DFT results

According to PBE, a free-standing 2D crystal of trigonal CuGaSb<sub>2</sub>Se<sub>5</sub> in P3m1, trigonal (1L) has a DOS within ~0.2 eV of E<sub>F</sub> of 0.202 states/eV per atom.
At the PBEsol level, the (110) face of Heusler GeLiPd<sub>2</sub> in Fm-3m, cubic (t<sub>film</sub> = 8.5 Å) shows a DOS within ~0.2 eV of E<sub>F</sub> of 0.390 states/eV per atom.
At the r2SCAN level, the (010) face of monoclinic hafnium zirconium titanium nitride (Hf<sub>2</sub>ZrTiN<sub>4</sub>) in C2/m, monoclinic (t<sub>film</sub> = 7.9 Å) shows a DOS within ~0.2 eV of E<sub>F</sub> of 0.499 states/eV per atom.
According to PBE+D3(BJ), a free-standing 2D crystal of monoclinic MoSeTe in P2<sub>1</sub>/m, monoclinic (1L) has a DOS within ~0.2 eV of E<sub>F</sub> of 0.323 states/eV per atom.